compound & symmetry & case & method & remark & result \\
\hline
Al & No. 225 & Ru on one Al site paired with F displaced from the center of a second, vacant Al site, cell with 108 lattice sites, actual separation 3.42 Å, nominal site separation 2.82 Å, 1 bridging host atom, F 3-fold coordinated to Al & DFT (r2SCAN) & - & shortest F-Al distance 1.93 Å; displacement of F off the lattice site 1.54 Å \\
interstitial F at the L1_2 Al3Sc Σ5 (310)[001] symmetric tilt grain boundary & - & boundary loaded with 0.95 solute atoms per nm² & DFT (r2SCAN) & - & shortest F-Al distance 1.88 Å; shortest F-Sc distance 2.13 Å; expansion normal to the boundary, relative to the clean one 0.05 Å \\
intermetallic PtAl2 & No. 225 & F interstitial migration, at the top of the highest barrier on the 3D diffusion pathway, 3 Al neighboring F & DFT (r2SCAN) & - & shortest F-Al distance 1.85 Å; distance of F from the nearest ideal Al site 1.86 Å; length of F's hop 0.82 Å \\
intermetallic CoAl & No. 221 & F interstitial migration, at the top of the highest barrier on the 3D diffusion pathway, 2 Al and 3 Co neighboring F & DFT (r2SCAN) & run without spin, though r2SCAN would give the crystal moments & shortest F-Al distance 1.74 Å; shortest F-Co distance 2.02 Å; distance of F from the nearest ideal Al site 1.43 Å; length of F's hop 1.30 Å \\
intermetallic OsAl & No. 221 & F interstitial migration, at the top of the highest barrier on the 3D diffusion pathway, 2 Al and 3 Os neighboring F & DFT (r2SCAN) & - & shortest F-Al distance 1.87 Å; shortest F-Os distance 2.01 Å; distance of F from the nearest ideal Os site 1.45 Å; length of F's hop 1.47 Å \\
interstitially dissolved F at the Σ3 (112)[1-10] symmetric tilt grain boundary in CsCl-type RuAl & - & boundary loaded with 2.29 solute atoms per nm² & DFT (r2SCAN) & - & shortest F-Al distance 1.77 Å; Bader charge of the F solute -0.99 e; expansion normal to the boundary, relative to the clean one 0.15 Å \\
intermetallic NbAl3 & No. 139 & F interstitial migration, (001) in-plane diffusion, highest-lying saddle configuration, fluorine neighboured by 2 Al & DFT (r2SCAN) & - & shortest F-Al distance 1.75 Å; distance of F from the nearest ideal Al site 1.36 Å; length of F's hop 1.10 Å \\
intermetallic ScAl & No. 221 & interstitial F atom, energetically preferred site, F with 2 Al and 4 Sc neighbors & DFT (r2SCAN) & - & shortest F-Al distance 2.08 Å; shortest F-Sc distance 2.38 Å; distance of F from the nearest ideal Al site 1.69 Å \\